C28H34N8O4Se2 (P-1)
functional: r2SCAN + spin-orbit coupling
valence-band spin splitting Δ_v: 0.00 meV
linear-in-k valence-band spin-splitting parameter: 0.00 eV Å
conduction-electron spin splitting: 0.00 meV
coefficient α of the linear-in-k spin splitting in the conduction band: 0.00 eV Å

intermetallic YRh2Ga (P4/mmm)
functional: DFT (r2SCAN)
unscreened intraband plasma energy: 3.22 eV
lowest of the three principal unscreened plasma energies: 2.88 eV
energy of the lowest plasmon mode: 15.48 eV
interband transition threshold: 0.43 eV
solar absorptance of an opaque sample: 44 %
T_vis of a 10 nm film: 19 %

VCrPt2 (P4/mmm)
functional: DFT (r2SCAN)
ρ × λ (worst axis): 10.6 ×10⁻¹⁶ Ω m²
transport spin polarization P_t: -10 %

protactinium iridium boride (Pa2Ir6B) (Fm-3m)
functional: DFT (r2SCAN)
avg. Bader vol. (Pa): 16.6 Å³
avg. Bader vol. (Ir): 17.2 Å³
avg. Bader vol. (B): 5.7 Å³

MnFe3 (Imm2)
functional: DFT (r2SCAN)
CIELAB lightness L*: 78
a*: -1
CIELAB b*: 1
CIELAB chroma C*: 1

Mg3Zr2Ga3 (Pmmm)
functional: DFT (r2SCAN)
ΔE_f: -0.4 eV per atom

lanthanum tin carbide (La6Sn2C) (Fm-3m)
functional: DFT (r2SCAN)
interstitial electron count per f.u.: 0.03

potassium indium zirconium chloride (KInZrCl6) (P-31c)
functional: r2SCAN+rVV10
nearest-neighbour Zr–Cl distance: 2.48 angstrom
nearest-neighbour K–Cl distance: 3.10 angstrom
nearest-neighbour In–Cl distance: 3.13 angstrom